Simulation summary

Q: What does DFT (PBE) give for an isolated sheet of HfWTe₂Se₂ (remark: doubtful)?
A: The workfunction is 4.8 eV.

Task: estimate the HSEsol result for an isolated sheet of Sn₂Pt₂S₄Te₃Se (+3% uniaxial strain along a shortest lattice vector) (remark: doubtful: the step to a band edge, which was taken from another method's bands, may not hold here).
Answer: workfunction 5.0 eV

Q: What does r²SCAN+rVV10 give for a sheet of HgGeTe2 (remark: doubtful)?
A: The workfunction is 5.1 eV.

Q: What does DFT (PBEsol) give for an isolated sheet of NbWS₂Se₂ (remark: doubtful)?
A: The workfunction is 5.8 eV.

Task: estimate the DFT (PBEsol) result for an isolated sheet of NbPtS₄ (+4.8% biaxial strain in its plane).
Answer: workfunction 5.6 eV

Q: What does r²SCAN+rVV10 give for an isolated sheet of MnTe (remark: doubtful)?
A: The workfunction is 4.6 eV.

Q: What does DFT (PBE) give for an isolated sheet of ZrPtSe₃Te (+1% biaxial strain in its plane)?
A: The workfunction is 4.4 eV.

Q: What does DFT (LDA) give for a sheet of SnSeTe (remark: doubtful)?
A: The workfunction is 5.5 eV.

Q: What does DFT (r2SCAN) give for an isolated sheet of ZrTe₂ (remark: doubtful)?
A: The workfunction is 4.9 eV.

Q: What does DFT (LDA) give for an isolated sheet of HgGeSe₂ (remark: doubtful)?
A: The workfunction is 5.5 eV.

Task: estimate the DFT (PBE) result for an isolated sheet of SiTe₂.
Answer: workfunction 4.8 eV

Task: estimate the DFT (r2SCAN) result for an isolated sheet of VNi₃Te₈ (remark: not the ground state; doubtful).
Answer: workfunction 4.6 eV